Simulation summary

According to transition-state theory on ωB97M-V//r²SCAN+rVV10, HfCl4 adsorbed on a full inhibitor layer of pivalic acid (bound by tBuCOOH + OH* → C5H9O2* + H2O; 2.8 per nm²) on a-SiO2 with a surface OH coverage of 4.1 per nm² (simulation cell cross-section 1.45 nm²) (remark: not checked against measurements; one patch of a glass that a learned potential made; the slab has a lower form; with estimated vibrations) has a molecular desorption activation energy from the local Arrhenius slope at 250 °C of 1.33 eV, a log10 of the rate constant for non-dissociative desorption in s⁻¹ at 150 °C of 1.9, a log10 of the rate constant for non-dissociative desorption in s⁻¹ at 250 °C of 5.0 and a log10 of the rate constant for non-dissociative desorption in s⁻¹ at 350 °C of 7.1. According to transition-state theory on r²SCAN+rVV10, MoOF4 adsorbed on amorphous Si3N4 surface with 4.3 NH2 nm⁻² and 4.3 NH nm⁻² (simulation cell cross-section 1.16 nm²) (remark: not checked against measurements; an electron probably moves on adsorption; one patch of a glass that a learned potential made; the slab has a lower form) has a molecular desorption activation energy from the local Arrhenius slope at 250 °C of 1.42 eV, a log10(A_des / s⁻¹) for molecular desorption at 250 °C of 17.1, a log10 of the rate constant for non-dissociative desorption in s⁻¹ at 150 °C of 0.1, a log10 of the rate constant for non-dissociative desorption in s⁻¹ at 250 °C of 3.4, a log10 of the rate constant for non-dissociative desorption in s⁻¹ at 350 °C of 5.6 and a log10 of the rate constant for non-dissociative desorption in s⁻¹ at 450 °C of 7.1. According to transition-state theory on r²SCAN+rVV10, MoCl5 adsorbed on a full inhibitor layer of (dimethylamino)trimethylsilane (bound by SiMe3(NMe2) → SiC5H14N* + ½ H2; 2.0 per nm²), less one molecule per cell, on clean W(110) (simulation cell cross-section 1.48 nm²) (remark: not checked against measurements; with estimated vibrations) has a molecular desorption activation energy from the local Arrhenius slope at 400 °C of 7.32 eV, a log10(A_des / s⁻¹) for molecular desorption at 400 °C of 18.7, a log10 of the rate constant for non-dissociative desorption in s⁻¹ at 250 °C of -51.9, a log10 of the rate constant for non-dissociative desorption in s⁻¹ at 400 °C of -36.1 and a log10 of the rate constant for non-dissociative desorption in s⁻¹ at 550 °C of -26.2. At the transition-state theory on rev-vdW-DF2//r²SCAN+rVV10 level, MoO2Cl2 adsorbed on a full inhibitor layer of (dimethylamino)trimethylsilane (bound by SiMe3(NMe2) → SiC5H14N* + ½ H2; 1.9 per nm²), less one molecule per cell, on clean Ru(0001) (simulation cell cross-section 1.57 nm²) (remark: not checked against measurements; with estimated vibrations) shows a molecular desorption activation energy from the local Arrhenius slope at 400 °C of 2.96 eV, a log10 of the rate constant for non-dissociative desorption in s⁻¹ at 250 °C of -11.1, a log10 of the rate constant for non-dissociative desorption in s⁻¹ at 400 °C of -4.7 and a log10 of the rate constant for non-dissociative desorption in s⁻¹ at 550 °C of -0.7. At the transition-state theory on rev-vdW-DF2//r²SCAN+rVV10 level, isopropanol adsorbed on a-Al2O3 with a surface OH coverage of 7.2 per nm² (simulation cell cross-section 1.11 nm²) (remark: not checked against measurements; one patch of a glass that a learned potential made; the slab has a lower form) shows a molecular desorption activation energy from the local Arrhenius slope at 250 °C of 0.99 eV, a log10 of the rate constant for non-dissociative desorption in s⁻¹ at 150 °C of 5.5, a log10 of the rate constant for non-dissociative desorption in s⁻¹ at 250 °C of 7.7, a log10 of the rate constant for non-dissociative desorption in s⁻¹ at 350 °C of 9.2 and a log10 of the rate constant for non-dissociative desorption in s⁻¹ at 450 °C of 10.3.